Q: What does r2SCAN+rVV10 give for β-Si3N4(0001) with 6.0 F and 6.0 NH per nm², after replacing 4.0 N per nm² by 3 F each (1.50 nm² cell) (remark: a rebuilt layer, which a real surface needn't reach; from a provisional projection)?
A: The average ICOHP of the F-Si bonds for added F coordinated to 1 Si is -9.02 eV and the mean BO(F–Si) by ICOBI, added F bonded to 1 Si is 0.67.